Computed values

When Ta at the (11$\bar{2}$2)[1$\bar{1}$00] symmetric tilt grain boundary of hcp Ru (0.95 nm² per solute atom) is calculated with r²SCAN (remark: not checked against measurements; the host has moments that may be an artifact), the free-surface segregation energy from a substitutional site in bulk Ru (negative if bound) (solute at its most stable site on either fracture surface) is -0.40 eV.